[r²SCAN+rVV10] PrAuSb₂ (praseodymium gold antimonide) in P4/nmm: closest Au–Sb contact distance = 2.84 Å, distance between nearest antimony atoms = 3.11 Å, closest Pr–Sb contact distance = 3.24 Å
[r2SCAN] intermetallic V₁₂CoGa₃ in Pmmm: bulk modulus −V(∂P/∂V) = 171 GPa